First-principles data

Within r2SCAN shifted to the HSE06 gap, Ba₂CaTc₂N₆ in #12 is found to have a RI at 589 nm (14° from the c axis) of 2.26, a refractive index along the b axis at 589 nm of 2.68 and a 589 nm refractive index along an indicatrix axis inclined at 18° to a of 2.69.